Calculated properties

monoclinic InGaZnO4 (No. 10), pair made of an oxygen vacancy and a gallium vacancy (V_O–V_Ga), Ga and Zn ordered in rows, charge 0, spin 1/2, on the O site with 2 Ga and 2 Zn at a mean 1.99 Å, about C1 symmetry, nucleus: Zn with 4 O at 1.96 to 1.99 Å, 1.99 Å from the atom with the most spin by PBEsol on HSE06 geometries (remark: the isotropic part lacks core polarization) → ⁶⁷Zn isotropic hyperfine interaction A_iso -14.5 MHz, axial component (A∥ − A_iso)/2 of the ⁶⁷Zn hyperfine tensor -2.64 MHz
bare (0001) surface of α-Al2O3, C atom (bonded to 3 H and Si; C-Si 1.88 Å) of intact adsorbed SiMe2(NMe2)2, coverage = 0.73/nm2 by r2SCAN ΔSCF on r2SCAN+rVV10 geometries (remark: its lab check passed, but had no case like this; at best metastable, as a reacted form is lower) → C 1s binding energy (referenced to the vacuum level of the adsorbate-free surface, calibrated to one measured line) 290.37 eV
4H-SiC, pair made of phosphorus on the carbon site and oxygen on the carbon site (P_C–O_C), 4H polytype, charge +1, on the C site with 4 Si at 1.89 Å, atom: P with 4 Si at 2.16 to 2.24 Å, part of the defect by r2SCAN ΔSCF (remark: such values missed their lab check, which had only other elements) → P 2p core-level shift with respect to P_Si in the +1 charge state -3.02 eV, P 2p initial-state CLS vs. P_Si (q = +1) -2.85 eV, core-hole screening contribution to the P 2p binding-energy shift with respect to substitutional P_Si with charge +1 -0.17 eV
gaseous RhCp(CO)(PMe3), name: carbonyl(cyclopentadienyl)(trimethylphosphine)rhodium by PBE0-D3(BJ)//ωB97X-D3(BJ) (remark: not checked against measurements; the ion is at best metastable) → first VDE of the corresponding monoanion 0.71 eV
wurtzite Ga0.75Sc0.25N doped with 16.7% Lu on the cation sites, zero stress, one Ga28Sc12Lu8N48 special quasirandom structure (SQS) by LDA (remark: not checked against measurements) → c-axis longitudinal acoustic velocity with piezoelectric stiffening 5.96 km s⁻¹
Ir6/Cu(111), lowest-energy isomer identified, without surface reaction by r2SCAN+rVV10 (remark: this method missed its lab check; a larger cell may hold a lower, longer shape) → energy gain per atom on clustering of isolated adatoms (positive if clustering is favourable) 1.80 eV, E_form per atom (vs. bulk metal) 1.59 eV, mean adsorption energy per atom relative to free atoms (positive = exothermic) 5.99 eV, fragmentation energy into adsorbed clusters of 4 and 2 atoms 2.99 eV, fragmentation energy into adsorbed clusters of 3 and 3 atoms 3.84 eV
NiAl (Pm-3m), slip by [001] on (110) by r2SCAN → length of the slip vector, b 2.864 angstrom
the reaction Ru(tmm)(CO)3* + O* → Ru(tmm)(CO)2* + CO2* on Ru(0001), tmm: trimethylenemethane by r2SCAN+rVV10//rev-vdW-DF2 (remark: the same calculation in rev-vdW-DF2 missed its lab check; only an estimate, as no saddle converged) → energy barrier measured from the isolated adsorbed reactants 1.67 eV
Ru/o-Hf0.5Zr0.5O2/Ru stack in short circuit ((111)-oriented Pca2_1 film, (0001)-oriented metal), abrupt monodomain MFM stack, ordered alloy of 6 cation layers, hcp Ru strained to the ferroelectric, 1/2 additional H per terminal cation at the top electrode, P taken relative to cubic fluorite and pointing toward that electrode by TASK on r2SCAN+rVV10 geometries (remark: the same calculation in HSE06 missed its lab check) → n-type SBH (polarization away from the interface) 2.20 eV, n-type Schottky barrier with polarisation pointing towards the interface 2.31 eV, EF − EV at the interface that the polarisation points away from 3.13 eV, Schottky barrier for holes ΦBp (P toward the contact) 3.02 eV
dissociation step Zn(C5H7O2)* → Zn* + C5H7O2* (C5H7O2 = acetylacetonate) on Mo(110), acac: acetylacetonate by harmonic transition-state theory on optB88-vdW//rev-vdW-DF2 (remark: the same calculation in rev-vdW-DF2 missed its lab check on barriers; no saddle, as the path falls straight to the products; a reactant or product has no intact minimum) → log₁₀(k_−1/s⁻¹), reverse step, per site with θ = 1 for each reacting adsorbate, T = 300 °C 9.6
amorphous SiO2 with 4.1 OH per nm², etch step (*O)3SiF + CF4(g) → (*O)2SiF2 + *OCF3 (CF4 breaking the Si-O back bond), at the Si that starts bonded to F at 1.56, O at 1.61, O at 1.62 and O at 1.63 Å, whose 1.63 Å bond breaks, 1.45 nm² cell by transition-state theory on r2SCAN+rVV10 (remark: this method missed its lab check on barriers; one patch of a glass that a learned potential made; one site of one small amorphous model; the surface is metastable, as it has a lower form) → log₁₀ of the barrier-crossing rate (s⁻¹ per free site) from the gas phase at 25 °C and 1 Torr -39.2, log₁₀ of the barrier-crossing rate (s⁻¹ per free site) from the gas phase at 250 °C and 1 Torr -21.4, log₁₀ of the barrier-crossing rate (s⁻¹ per free site) from the gas phase at 600 °C and 1 Torr -11.7, common logarithm of the rate coefficient in s⁻¹ for crossing the barrier from the adsorbed state at 25 °C -38.8, common logarithm of the rate coefficient in s⁻¹ for crossing the barrier from the adsorbed state at 250 °C -17.0, common logarithm of the rate coefficient in s⁻¹ for crossing the barrier from the adsorbed state at 600 °C -5.4
H-covered Si(001)-2×1, reaction AsH3(g) + H* → AsH2* + H2(g) (exchange with a surface group; the two bonds swap partners) at a surface Si atom, A = 2.36 nm² per surface cell by ωB97M-V//r2SCAN+rVV10 with a CCSD(T) cluster correction (remark: not checked against measurements) → activation energy from the adsorbed state 2.43 eV, relative energy of the transition state (zero = separated reactants) 2.16 eV, barrier for the back reaction of the adsorbed products 2.58 eV, maximum uphill energy along the full pathway through desorption, from any state to any later one 2.43 eV
amorphous In-Ga-Zn-O (In:Ga:Zn = 5:1:6), O atom (bonded to 2 In and 1 Zn; 2.47 Å from the defect) at an O vacancy (charge +2; the missing O was bonded to 2 In and 2 Zn; nearest metals In at 2.2 Å, Zn at 2.2 Å, Zn at 2.2 Å, In at 2.3 Å and Zn at 3.6 Å) by HSE06 on r2SCAN geometries (remark: such values missed their lab check; a learned potential made the glass; includes a lasting rearrangement of the glass) → oxygen-17 quadrupolar coupling C_Q 6.58 MHz
unimolecular decomposition SnF2Br⁻ → F⁻ + SnFBr in vacuum by ωB97M-V//ωB97X-D3(BJ) (remark: not checked against measurements) → dissociation energy D_0 3.58 eV
amorphous Si3N4 with NH2 and NH surface densities of 4.3 and 4.3 nm⁻², etch step (*N)3SiF + HF(g) → (*N)2SiF2 + *NH (HF breaking the Si-N back bond, with a neighbouring group of the surface as the proton's relay), at the silicon atom that originally has one 1.61 Å Si-F bond and 1.74, 1.74 and 1.75 Å Si-N bonds, losing the 1.74 Å bond, 1.16 nm² per cell by HSE06-D3(BJ)//r2SCAN+rVV10 (remark: one patch of a glass that a learned potential made; one site of one small amorphous model; the surface is metastable, as it has a lower form) → theoretical band gap of the thin slab before the reaction step, including surface states 4.51 eV, E_HOMO − E_vac of the slab before reaction -5.37 eV, slab LUMO energy vs. vacuum before the reaction step -0.86 eV
second intermediate in the aqueous cleavage of the Si-Ge bond of SiH2(GeH3)-GeH3 (a cluster model of SiGe) by water (helped by ethylenediamine), 3 further explicit waters, etchant at 1 mol/L, associative path; at this point: with the bond broken and a new group on the center by B3LYP-D4/C-PCM → Si–Ge_LG distance (LG: leaving group) 6.349 angstrom, new Si–O bond length 1.650 angstrom, angle θ between the newly formed bond and the bond to the leaving group (LG) 2 °
bare Si(001)-2×1 surface, reaction P (adatom) + Si (top layer) → P (top layer) + Si (adatom) (an adatom's exchange into the top layer), A = 2.36 nm² per surface cell by rev-vdW-DF2//r2SCAN+rVV10 (remark: not checked against measurements; a bare dimer is flat rather than buckled in some state) → reaction energy to the product, at the best site found -0.33 eV
gaseous (CH3)3SiOSi(CH3)OSi(CH3)3 by ωB97M-V//ωB97X-D3(BJ) (remark: not checked against measurements) → electron affinity (adiabatic) 1.37 eV
monoclinic HfO2(-111) hydroxylated to 2.3 bridged and 2.3 terminal OH groups/nm², surface Hf atom (bonded to 6 O, and to Cl of the adsorbate; 1.6 Å below the adsorbate-free surface's top heavy atom) beside intact adsorbed SiMe3Cl, coverage = 0.76/nm2 by r2SCAN ΔSCF on r2SCAN+rVV10 geometries (remark: its lab check passed, but had no case like this; its calibration, in a metal, may not carry over; at best metastable, as a reacted form is lower; less sure for a transition metal in a compound) → Hf 4f7/2 binding energy (referenced to the vacuum level of the adsorbate-free surface, calibrated to one measured line) 21.62 eV
organosilicate glass (SiCOH) with CH2 as a quarter of its bridges (modelled as Si32C16O48H32), reaction Si-O + HF → Si-F + H-O of one molecule with one Si-O bond, at one 1.62 Å bond picked as typical, with the attacked Si bonded to 4 O, and the leaving O to 2 Si at an angle of 144° to the bond by rev-vdW-DF2 on r2SCAN+rVV10 geometries (remark: barely checked against measurements; the glass is a bond-switching model; probably about 0.2 eV too low, to judge by coupled cluster on molecules) → E(TS) − E(free molecule) − E(empty glass) 0.95 eV, activation energy relative to the molecule's lowest-energy state next to the bond 1.42 eV
β-Ga2O3, iron on the gallium site (Fe_Ga), Ga_oct site, q = 0, total spin moment 5 μB per defect by r2SCAN → distance of the iron atom from its nominal lattice position 0.04 angstrom
SiCl2I* → SiClI* + Cl* on the Si-terminated NbSi2(10-12) surface by harmonic transition-state theory on RPBE//rev-vdW-DF2 → 200 °C forward rate constant, log10(k/s⁻¹) 9.1, 300 °C forward rate constant, log10(k/s⁻¹) 9.7, 400 °C forward rate constant, log10(k/s⁻¹) 10.2, log₁₀(k_−1/s⁻¹), reverse step, per site with θ = 1 for each reacting adsorbate, T = 300 °C 7.8
diffusion of the Co self-interstitial along the coincidence interface of Si-terminated CoSi2(111) with Si-terminated 3C-SiC(111), periodic interface cell with 9:13 surface cells, 13.9° between the lattices, SiC strain 1.5% × 1.5% by PBEsol (remark: the same calculation in r2SCAN missed its lab check; an idealized interface; not relaxed in its magnetic state) → defect segregation energy, E_seg, from the CoSi2 bulk to the boundary (negative for attraction) 0.21 eV
gaseous dmap, name: 1-dimethylamino-2-propoxyl radical by ωB97X-D3(BJ) → minimum C-H bond length 1.100 angstrom, largest bond distance r(C–H) 1.113 angstrom, minimum bond length d_min(C–C) 1.532 angstrom, largest bonded C–C distance 1.607 angstrom, distance between bonded carbon and oxygen atoms 1.346 angstrom, minimum C-N bond length 1.423 angstrom